Calculated properties

crystal, space group, system, method, remark, result
Ga4SnSb2Te, "I-42m, no. 121", -, DFT-LDA, doubtful: the gap is so narrow that the bands may be crossed or inverted, computed direct band gap 0.117 eV
SnGe, "C2/m, no. 12", P = 6 GPa, HSEsol, -, computed direct band gap 0.625 eV
YCuSTe, "R-3m, no. 166", -, HSE12, -, computed direct band gap 2.524 eV; hole effective mass (harmonic mean over directions) 0.447 m_e; elastic constant C11 95.10 GPa; elastic constant C12 55.86 GPa; elastic constant C13 45.41 GPa; elastic constant C33 103.4 GPa
B2PN, "R3m, no. 160", -, AM05, doubtful: the gap is so narrow that the bands may be crossed or inverted, computed direct band gap 1.289 eV